DFT results

the reaction HI* → H* + I* on Mo(110) precovered with 2.3 acac per nm² (1.75 nm² cell, acac: acetylacetonate) was studied in rev-vdW-DF2 (remark: this method missed its lab check on clean surfaces' barriers; the layer has a lower arrangement that the search missed; any barrier to entering the layer is left out; the saddle is mainly another motion than the bond's breaking), where its transition-state energy relative to the gas-phase reactant equals -0.05 eV.
Within rev-vdW-DF2, H at the coincidence interface of Cu(111) with two sheets of 2H-MoS2 (solute coverage 1 atom per 1.04 nm², 19:12 coincidence cell, 6.6° rotation, MoS2 strained -0.2% and -0.2%) (remark: the same calculation in r2SCAN missed its lab check; an idealized interface, with no sites tried inside the MoS2) is found to have a Rice-Wang change in work of separation per solute atom, solute on the Cu fracture surface (negative if embrittling) of -0.57 eV.
a regular Zr-O bond near the interface of orthorhombic Hf0.5Zr0.5O2(100) on amorphous SiO2 (0.6 Å into the orthorhombic Hf0.5Zr0.5O2 from interface 1, total charge 0, reaction: Zr-O + H2 → Zr-H + H-O) was studied in r2SCAN+rVV10 + transition-state theory with a kT/h prefactor (remark: one path at one site in one model; not checked against measurements), where its order of magnitude, log10(k/s⁻¹), of the forward rate with zero-point vibrational energy correction at 125 °C equals -8.7, its order of magnitude, log10(k/s⁻¹), of the forward rate with zero-point vibrational energy correction at 400 °C equals 0.4, its log10 k_−1 (k_−1 in s⁻¹, reverse step, ZPE-corrected) at 125 °C equals 4.2 and its log10 k_−1 (k_−1 in s⁻¹, reverse step, ZPE-corrected) at 400 °C equals 8.0.
Within r2SCAN+rVV10, the reaction Pt(MeCp)Me3 → Pt(MeCp)Me2* + Me* (dissociative adsorption) on adsorbate-free Pt(111) (1.07 nm² surface cell) (remark: its electronic state is in doubt) is found to have a zero-point vibrational energy (ZPVE) correction to the reaction energy of the product relative to the separated reactants of -0.03 eV.
Within DFT-PBEsol, La on C's site in 4H-SiC (P63mc) (4H polytype, hexagonal (h) C site, charge +3, La relaxed off the site) (remark: from a small supercell, whose images affect the defect strongly) is found to have an on-site force constant of La along the softest direction of 8.1 eV/Å², a La self-force constant in the principal direction of intermediate stiffness of 20.7 eV/Å² and an on-site spring constant k_max of lanthanum in the direction of greatest stiffness of 29.5 eV/Å².
Within HSE06 on r2SCAN geometries, the recoil ejection of N from the surface of GaN(0001) with 0.75 ML F (three per four top-layer Ga atoms) (T = 0 K, cell area A = 1.05 nm², outward recoil ⊥ surface, N bound to 4 substrate Ga atoms, height −2.34 Å relative to the topmost atom) (remark: not checked against measurements) is found to have an unrelaxed binding energy of N (cost of removal as a neutral atom, all atoms fixed) of 8.79 eV.
F⁻ attack on a SiF3-Ge(SiH3)3 cluster representing SiGe with Si–Ge bond rupture in aqueous medium (3 additional explicit water molecules, 1 M etchant, associative mechanism) was studied in r2SCAN-D4/SMD//B3LYP-D4 (remark: this method missed its lab check; no saddle was found, so a constrained structure stands in for it), where its Gibbs free energy of the first transition state (Si-F bond formation) relative to the separated reactants at 25 °C equals 26.6 kJ/mol.
Within r2SCAN+rVV10, a 4-layer stack of GaS in AbbA CaaC AbbA BaaB stacking (sites lettered from the bottom, anions in capitals) (remark: not checked against measurements) is found to have a fraction of the CBM state localized on layer 1 from the bottom of 5 %, a fraction of the CBM state localized on layer 2 from the bottom of 30 %, a fraction of the CBM state localized on layer 3 from the bottom of 45 % and a fraction of the CBM state localized on layer 4 from the bottom of 21 %.
an interstitial N2 molecule in amorphous In-Ga-Zn oxide (In:Ga:Zn = 4:2:3) (mean over sites beside voids) was studied in HISS + transition-state theory with r2SCAN prefactors (remark: a learned potential made the glass; not checked against measurements; a lower hop is often missed; one hop doesn't show how mobile it is), where its log10 of the lowest-barrier hop rate per second for N2 migration, charge 0, at 100 °C equals -14.4, its log10 of the lowest-barrier hop rate per second for N2 migration, charge 0, at 250 °C equals -6.7 and its log10 of the lowest-barrier hop rate per second for N2 migration, charge 0, at 400 °C equals -2.4.
Within ωB97M-V/C-PCM//B3LYP-D4, the Si(NH2)(OH)2-N(SiH3)2 + NH4⁺/HF2⁻ reaction in water (Si–N cleavage, silicon nitride cluster model) (associative route in 1 M pre-associated etchant with 3 extra explicit solvent waters) (remark: this method missed its lab check) is found to have a Gibbs energy change ΔG for forming the prereaction complex from the separated reactants at 25 °C of 14.2 kJ/mol, a Gibbs free energy of the first transition state (Si-F bond formation) relative to the separated reactants at 25 °C of 34.1 kJ/mol, a relative Gibbs energy of intermediate 1 (adduct, 25 °C, separated reactants = 0) of -11.1 kJ/mol, a Gibbs free energy of TS2 (Si–F bond formation) relative to the separated reactants at 25 °C of 16.6 kJ/mol, a G(INT2, adduct) − G(separated reactants) at 25 °C of -19.3 kJ/mol and a free energy of the H-transfer transition state TS3 relative to the isolated reactants at 25 °C of 5.0 kJ/mol.
Bromine trapped by the tantalum vacancy in ditantalum nitride (P-31m) (Br coordination: 7 Ta + 4 N, incl. E_f(V_Ta) vs. elemental Ta, Br source: HBr, H2 released) was studied in DFT (r2SCAN) (remark: not checked against measurements), where its dissolution energy neglecting zero-point vibrations equals 4.79 eV and its ZPE-corrected solution energy equals 4.80 eV.
The band of the antisymmetric Si-O stretch of O bonded to two Si (one mode per cell) at the reacting site before the step O-SiMe3* + AlMe2(OiPr) → O-AlMe(OiPr)* + SiMe4 (earlier: SiMe3(NMe2) binds at O-H and loses NMe2 as HNMe2) on hydroxylated α-cristobalite SiO2(101) (single silanols, 4.9 OH/nm²) (cell area 1.6 nm²) was studied in rev-vdW-DF2, where its average length of the stretching bonds equals 1.640 angstrom.
(Mg, W):HfO2, antipolar orthorhombic Pbca, Mg/(all cations) = 6.25%, W/(all cations) = 6.25% (zero pressure, one Hf28Mg2W2O64 SQS) was studied in r2SCAN+rVV10, where its ECN of Mg equals 6.4, its average bond length of Mg equals 2.163 angstrom, its ECN of Hf equals 6.7, its average bond length of Hf equals 2.128 angstrom, its ECN of W equals 6.6 and its average bond length of W equals 1.981 angstrom.
Within HSE06 on r2SCAN geometries, an In atom (neighbours O at 2.07, 2.09, 2.18 and 2.21 Å; nearest metal Zn at 2.99 Å; 2.61 Å from the defect) at an O vacancy holding one H (charge 0; as H on metal; the missing O was bonded to 2 In and 2 Zn; nearest metals In at 2.0 Å, Zn at 2.1 Å, Zn at 2.3 Å, In at 2.6 Å and Zn at 2.7 Å) in amorphous In-Zn oxide (In:Zn = 1:3) (remark: a learned potential made the glass; it may ionize in a larger cell; this form is never the stable one in HSE06) is found to have an atomic s spin population ρs in the PAW sphere of 0.044 electrons, a p-projected spin density integrated over the atomic PAW sphere of 0.038 electrons and a d component of the site-projected spin magnetisation (PAW sphere) of 0.014 electrons.
SiHI2 on Ni/Si-terminated NiSi(111) with 1.9 Me-amd nm⁻² preadsorbed (1.54 nm² cell, Me-amd: N,N'-dimethylacetamidinate) was studied in rev-vdW-DF2 (remark: this method missed its lab check on clean surfaces; the layer rearranges into a higher form than its reference, and a lower one may exist; an adsorbed state may be short-lived; the search may have missed a lower arrangement of the layer; the clean surface's cell may differ in width), where its ΔE_ads relative to the clean surface (positive = weaker adsorption) equals 0.09 eV.
an AlCl3 adsorbate on Al-terminated RuAl(100) bearing 13.0 F atoms nm⁻² (surface cell area 1.07 nm²) was studied in RPBE//rev-vdW-DF2 (remark: the same calculation in rev-vdW-DF2 missed its lab check on clean surfaces; the surface itself rearranges; the layer rearranges into a higher form than its reference, and a lower one may exist), where its chemisorption or physisorption energy (negative if bound) equals -0.23 eV.
An In_Hf center in ferroelectric orthorhombic hafnia (charge 0, spin 1/2, about C1 symmetry, nucleus: O with 3 Hf at 2.05 to 2.15 Å, 4.92 Å from the atom with the most spin) was studied in hybrid DFT (HSE06) (remark: a lower, rearranged state exists; the electron may be partly the host's own), where its p-projected spin magnetization within the atom's PAW sphere equals 0.020 electrons.
A Hg_In center in bixbyite indium(III) oxide (In site surrounded by 6 O atoms averaging 2.19 Å away, m_tot(q = +1) = 0 μB, m_tot(q = 0) = 1 μB) was studied in hybrid DFT (HSE06) (remark: such values missed their lab check), where its Franck–Condon shift dFC in charge state +1, from the geometry of charge state 0 equals 0.83 eV, its HR factor, q = +1, starting at the q = 0 geometry equals 19, its effective phonon energy ħΩ in charge state +1, along the +1/0 configuration coordinate equals 38 meV, its Franck–Condon shift dFC in charge state 0, from the geometry of charge state +1 equals 1.03 eV, its HR factor, q = 0, starting at the q = +1 geometry equals 25 and its effective phonon energy ħΩ in charge state 0, along the +1/0 configuration coordinate equals 36 meV.
Within DFT (r2SCAN), an O atom (bonded to 1 Ga and 2 Zn at 1.85 to 1.91 Å) in amorphous Ga-Zn mixed oxide with a molar Ga-to-Zn ratio of 1:2 (no defects, quench #4) (remark: such values missed their lab check; a learned potential made the glass) is found to have an oxygen-17 quadrupolar coupling C_Q of 4.87 MHz and a quadrupolar asymmetry of 0.26.
Within transition-state theory with Eckart tunneling on ωB97M-V//ωB97X-D3(BJ), the gas-phase abstraction Rh(MeCp)(chd) + CH3 → Rh(cyclo[CH2CHCHCHCHCH])(MeCp) + CH4 (chd: 1,3-cyclohexadiene) (remark: not checked against measurements) is found to have a log10 of the per-collision reaction probability at 100 °C in the high-pressure limit of -8.0, a log10 of the per-collision reaction probability at 200 °C in the high-pressure limit of -7.3, a log10 of the per-collision reaction probability at 300 °C in the high-pressure limit of -6.8 and a log10 of the per-collision reaction probability at 400 °C in the high-pressure limit of -6.4.
Within RPBE on r2SCAN geometries, manganese hopping between interstitial positions in zirconium (P63/mmc) (remark: the same calculation in r2SCAN missed its lab check) is found to have a maximum saddle-point energy along the path, referenced to the guest atom on a substitutional site of 1.11 eV.
Within r2SCAN+rVV10, a bilayer of GaSe-type Ga2SSe (S-Ga-Ga-Se from the bottom) on GaS with its upper layer shifted 1/6 of the cell's long diagonal from AbbA AccA stacking (sites lettered from the bottom, anions in capitals, strained to a common lattice, AbbA BaaB is at 1/3) (remark: not checked against measurements) is found to have a stacking energy relative to AbbA BaaB of 41.55 meV per unit cell, a perpendicular distance between facing atomic planes of neighbouring layers of 3.546 angstrom and a Δφ (electrostatic potential in vacuum, above minus below) of 214.6 mV.
An ordered monolayer of the amine C8H19N (R-NH2 → RNH2*, R = octyl) on bare Pd(111) substrate (grafting density 3.81 molecules/nm², 1 per simulation cell) was studied in rev-vdW-DF2 (remark: this kind of calculation missed its lab check; r2SCAN+rVV10's magnetism here may be an artefact; such changes were mostly too negative), where its work function difference (coated minus uncoated) equals -2.74 eV.
A Mn_La center in hexagonal lanthana (charge -1, spin 5/2, about C3v symmetry, nucleus: La with 7 O at 2.35 to 2.81 Å, 5.52 Å from the atom with the most spin) was studied in DD-PBE0 on HSE06 geometries, where its spin-up minus spin-down electron count in the atom's Voronoi cell equals 0.002 electrons.
Within r2SCAN+rVV10, Be on In's site in zinc-blende InSb (F-43m) is found to have a net atomic charge of Be from Bader analysis, defect charge state -1 of 1.46 e.
Within DFT (r2SCAN), an O vacancy near the interface of SiO2 on strain-relaxed Si0.25Ge0.75(001) (0.1 Å into the Si0.25Ge0.75 from interface 1, total charge +1, reaction: Si-H-Si → Si-Si + H on a nearby anion) (remark: one path at one site in one model; not checked against measurements) is found to have a forward activation energy of 1.91 eV.
Within r2SCAN+rVV10 on rev-vdW-DF2 geometries, an ordered monolayer of the thiol C11H24OS (R-SH → RS* + ½ H2, R = 11-hydroxyundecyl) on bare Rh(111) substrate (grafting density 4.02 molecules/nm², 1 per simulation cell) (remark: this kind of calculation missed its lab check; such changes were mostly too negative) is found to have a work function difference (coated minus uncoated) of -2.08 eV.
The C_Al–Ga_Al complex in α-aluminum oxide (R-3c) (charge +2, spin 1/2, about C1 symmetry, nucleus: Al with 6 O at 1.83 to 1.97 Å, 1.86 Å from the atom with the most spin) was studied in hybrid DFT (HSE06), where its e²qQ/h of ²⁷Al equals -2.18 MHz, its η_EFG equals 0.78, its spin-up minus spin-down electron count in the atom's Voronoi cell equals -0.008 electrons, its s contribution to the site's PAW-sphere spin magnetisation equals -0.003 electrons, its p-projected spin magnetization within the atom's PAW sphere equals -0.005 electrons and its Nd↑ − Nd↓ in the atom's PAW sphere equals -0.001 electrons.
The Ga_Zr–V_O complex in monoclinic zirconium dioxide (P21/c) (most stable geometry for each charge state) was studied in hybrid DFT (HSE06) (remark: its two charges lie on unlike sites or axes; not checked against measurements), where its thermodynamic transition level ε(+1/-1) relative to the valence band maximum at a hydrostatic volumetric strain of -1.5% equals 3.799 eV, its thermodynamic transition level ε(+1/-1) relative to the valence band maximum at a hydrostatic volumetric strain of +1.5% equals 3.758 eV, its Fermi level above EV at which the stable charge state changes between +1 and -1, with -2% biaxial strain in the (001) plane equals 3.909 eV, its Fermi level above EV at which the stable charge state changes between +1 and -1, with +2% biaxial strain in the (001) plane equals 3.738 eV, its thermodynamic transition level ε(+1/-1) relative to the valence band maximum, uniaxial stress along [100] giving -1% strain equals 3.803 eV and its thermodynamic transition level ε(+1/-1) relative to the valence band maximum, uniaxial stress along [100] giving +1% strain equals 3.742 eV.
Within r2SCAN+rVV10, a single Ir adatom at an A-type step on Ir(111) with Ni in every other edge site (remark: this method missed its lab check on barriers; the adatom is metastable, as it's lower once it enters or rearranges the surface; the slab's magnetism may be an artefact; the added element's arrangement is assumed) is found to have an energy barrier for an adatom at the upper step edge to descend by exchange with a step-edge atom of 0.223 eV and an ES barrier for descent by exchange, E_saddle(step) − E_saddle(terrace) of -0.281 eV.
Within HISS, Sn on In's site next to W on In's site in InGaZnO4 (P2/m) (with its cations ordered, on the In site with 6 O neighbours at a mean 2.19 Å and the In site with 6 O neighbours at a mean 2.19 Å, net spin 1 μB at charge +3 and 2 μB at charge +2, in a metastable form at charge +3) (remark: the pair isn't bound at some charges) is found to have a ΔQ (+3/+2) of 2.43 amu^½ Å and a maximum displacement of any atom between the q = +3 and q = +2 geometries of 0.16 angstrom.
Al on Zn's site next to Na on Zn's site in zinc-blende ZnS (F-43m) (charge 0, Cs symmetry, local vibrational mode: the 2nd highest of 5 found about its light atoms, mainly a stretch of S-Al) was studied in DFT (r2SCAN) (remark: the defect has a further local mode, which wasn't calculated), where its harmonic frequency ω equals 435 1/cm, its vibrational wavenumber in the harmonic approximation using a cell with 64 sites and a single k point equals 435 1/cm and its harmonic vibrational wavenumber after ³²S → ³⁴S substitution of one S atom 2.27 Å from the Al of the defect equals 431 1/cm.